First-principles data

According to r2SCAN meta-GGA, CoCu2Ni9 [P4/mmm] has a quadrupole coupling size (Cu) of 2.34 MHz and a highest NQR line (Cu) of 1.17 MHz.

At the r2SCAN meta-GGA level, Ag3AlLa3 [C2/m] shows a states at the Fermi level of 0.96 per eV per atom.

According to r2SCAN meta-GGA, B2PTi5 [I4/mcm] has a formation energy of -0.86 eV/atom.

According to r2SCAN+U+rVV10, AuFeI5Na [C2/c] has an energy above hull of 93 meV/atom, a density of 4.82 g/cm³ and a formation energy with spin-orbit coupling of -0.436 eV/atom.

According to r2SCAN+rVV10, CdTe [P6422] has a mean Bader basin volume (Cd) of 22.7 Å³ and a mean Bader basin volume (Te) of 38.9 Å³.

At the r2SCAN meta-GGA level, Cu3Pt4Ti2 [C2/m] shows a theoretical band gap with spin-orbit coupling of 0.00 eV.

At the r2SCAN shifted to the HSE06 gap level, GeNb2O6 [Cc] shows a theoretical onset above band gap of 0.06 eV, an onset of direct absorption at 10 per μm of 3.03 eV, a direct absorption at 589 nm of 0.00 per μm and an efficiency of an ideal solar cell 0.5 μm thick by direct absorption of 7.6 %.

At the r2SCAN+rVV10 level, Rb4PaPu3S8 [R-3m] shows a site moments (Pa) of 1.02 μB and a site moments (Pu) of 4.93 μB.

At the r2SCAN meta-GGA level, Ag4AuGa4 [I4/mmm] shows a mean Bader charge (Ag) of -0.04 e, a mean Bader charge (Au) of -0.49 e and a mean Bader charge (Ga) of 0.16 e.

At the r2SCAN meta-GGA level, Bi2IrSc6 [P-62m] shows an electrons per atom (filled shells, Sc 3d) of 1.8, a band centre from the Fermi level (filled shells, Sc 3d) of -1.79 eV, an electrons per atom (filled shells, Ir 5d) of 8.0, a band centre from the Fermi level (filled shells, Ir 5d) of -3.09 eV, an electrons per atom (filled shells, Bi 6s) of 1.7 and a band centre from the Fermi level (filled shells, Bi 6s) of -11.64 eV.

At the r2SCAN meta-GGA level, Ga2PdRhSr [I-4m2] shows an elastic constant (C11) of 132 GPa, an elastic constant (C12) of 64.5 GPa, an elastic constant (C13) of 55.4 GPa, an elastic constant (C33) of 97.1 GPa, an elastic constant (C44) of 46.5 GPa and an elastic constant (C66) of 58.7 GPa.

At the r2SCAN meta-GGA level, AsB3O6 [C2/c] shows a nearest neighbours (B–O) of 1.34 Å and a nearest neighbours (As–O) of 1.79 Å.

According to r2SCAN+U, Al19CrO30 [P1] has a site moments (Cr) of 2.40 μB.

According to r2SCAN meta-GGA, O6Rb2SrTe2 [R-3m] has a mean electron effective mass of 1.90 m_e.

At the r2SCAN meta-GGA level, GaMn2V [P4/mmm] shows an electrons per atom (filled shells, Ga 4p) of 2.8 and a band centre from the Fermi level (filled shells, Ga 4p) of -3.57 eV.

According to r2SCAN meta-GGA, Nb6PtRu5 [C2/m] has a states at Fermi level with spin-orbit coupling of 0.73 per eV per atom and a cohesive energy with spin-orbit coupling of 6.46 eV/atom.

At the r2SCAN meta-GGA level, Sb2Ti5V [P-4m2] shows a mean Bader charge (Ti) of 0.69 e, a mean Bader charge (V) of 0.04 e and a mean Bader charge (Sb) of -1.76 e.

At the r2SCAN meta-GGA level, AgGa5Zn [C2/c] shows a volume of 18.0 Å³/atom.

According to r2SCAN+U, CuO11P4 [P-1] has an electrons per atom (filled shells, Cu 3d) of 9.1, a band centre from the valence band top (filled shells, Cu 3d) of -2.64 eV, an electrons per atom (filled shells, P 3p) of 1.1, a band centre from the valence band top (filled shells, P 3p) of -6.24 eV, an electrons per atom (filled shells, O 2p) of 4.9 and a band centre from the valence band top (filled shells, O 2p) of -3.40 eV.

At the r2SCAN meta-GGA level, Ir3VW2 [Pmmm] shows a states at the Fermi level of 0.57 per eV per atom.

At the r2SCAN+rVV10 level, Br2Cs2I4Pa [C2/m] shows a mean Bader charge (Cs) of 0.85 e, a mean Bader charge (Pa) of 2.17 e, a mean Bader charge (I) of -0.64 e and a mean Bader charge (Br) of -0.66 e.

At the r2SCAN+rVV10 level, SrLa2GeN [P4/mmm] shows a resistivity times mean free path along worst axis of 27.3 ×10⁻¹⁶ Ω m².

According to r2SCAN meta-GGA, Ag6SeTe2 [C2/m] has an electrons per atom (filled shells, Se 4p) of 4.9 and a band centre from the Fermi level (filled shells, Se 4p) of -3.43 eV.

According to r2SCAN meta-GGA, Y2Ti2GeSi [P4mm] has a shear modulus of 62.0 GPa, a Young's modulus of 152 GPa, a Poisson ratio of 0.23, a density of 4.96 g/cm³, a hydrostatic bulk modulus of 92.4 GPa and a universal anisotropy index of 0.55.

According to r2SCAN meta-GGA, LaS6Tm3 [P21/m] (remark: 4f levels left out) has a gap slope with pressure of -36.7 meV/GPa, a theoretical gap slope with log volume of 2.90 eV, a theoretical least direct gap slope with log volume of 2.90 eV and a hydrostatic bulk modulus of 79.1 GPa.

According to r2SCAN meta-GGA, Au4Cu2Zn3 [C2/m] has a colour CIELAB (L*) of 86, a colour CIELAB (a*) of 5, a colour CIELAB (b*) of 13 and a colour CIELAB (C*) of 14.

According to r2SCAN meta-GGA, AsGaHf4N2 [P-6m2] has a shear modulus of 109 GPa, a Young's modulus of 270 GPa, a Poisson ratio of 0.24, a density of 12 g/cm³, a hydrostatic bulk modulus of 175 GPa and a universal anisotropy index of 0.21.

At the r2SCAN+rVV10 level, Ag2AlInTe4 [I-4] shows a bulk over shear modulus of 3.12, a longitudinal sound speed of 3.44 km/s, a transverse sound speed of 1.63 km/s, a mean sound speed of 1.83 km/s, a Debye temperature of 172 K and a minimum lattice thermal conductivity of 0.37 W/(m K).

According to r2SCAN+rVV10, AuCs4CuP2 [C2/m] has a mean electron effective mass of 0.39 m_e.

According to r2SCAN+rVV10, CdCl8In3Na3 [R-3m] has an electrons per atom (filled shells, Cd 4d) of 10, a band centre from the valence band top (filled shells, Cd 4d) of -7.56 eV, an electrons per atom (filled shells, In 5s) of 1.9, a band centre from the valence band top (filled shells, In 5s) of -1.99 eV, an electrons per atom (filled shells, In 5p) of 0.8 and an electrons per atom (filled shells, Cl 3p) of 5.6.

At the r2SCAN meta-GGA level, CuIr2Rh2 [P-3m1] shows a nearest neighbours (Rh–Cu) of 2.62 Å and a nearest neighbours (Rh–Ir) of 2.69 Å.

At the r2SCAN meta-GGA level, Sc2Mg3 [R-3m] shows a mean interband ε2 from 800 to 2500 nm of 54.